Computed values

At the DFT-r2SCAN level, Ti3Ta3Ge4 (Amm2) shows a volume of 16.1 Å³/atom.

According to DFT-PBEsol, Sn incorporated on the Sb sublattice (Sn_Sb) in double perovskite Ba2ScSbO6 (1 out of 4) (remark: doubtful) has a net spin moment of the cell of 0.289 μB and a largest spin moment on one atom of 0.025 μB.

At the PET-OMat-S (machine-learned potential) level, CoPtGe4 (#166) shows a formation energy of -0.24 eV/atom.

At the GW (G0W0@r2SCAN) level, Au incorporated on the Be sublattice (Au_Be) in orthorhombic beryllium silicon nitride (1 out of 8) shows a theoretical widest gap near the Fermi level of 3.627 eV and a theoretical gap between filled and empty levels of 1.708 eV.

At the DFT-r2SCAN level, C incorporated on the N sublattice (C_N) (site 1 of 6) in Sc4InAlN6 (#25) (1 out of 24) shows a substitution energy of 3.83 eV.

At the DFT-HSE06 level, Ba substituting for Sr in SrRh2B2 (Fddd) (1 in 8) shows a substitution energy of 0.64 eV.

At the B1WC level, MgZn2HgSe2Te2 (#6) shows a theoretical band gap of 1.46 eV.

According to HSE06+D3(BJ), Pt3S2Se2Te2 (P3m1) has a density of states within about 0.4 eV of the Fermi level of 0.251 states/eV per atom.

At the r2SCAN+SOC level, a neutral interstitial B atom (B_i) in Zr2InC (#166) (52-atom supercell, elemental reference states) shows a formation energy of 1.29 eV.

At the DFT-HSE06 level, Ni5Cu2 (#12) (remark: doubtful) shows a formation energy of -0.04 eV/atom.

At the DFT-HSE06 level, Hg incorporated on the In sublattice (Hg_In) in InBiTe2 (#160) (1 out of 7) shows a substitution energy of 0.60 eV.

At the DFT-HSE06 level, SrCa3Sn2O8 (#38) (remark: doubtful: the cell and its end members may not have kept one structure) shows an energy of mixing from Sr2SnO4 and Ca2SnO4 in the I4/mmm structure of 7.079 meV/atom.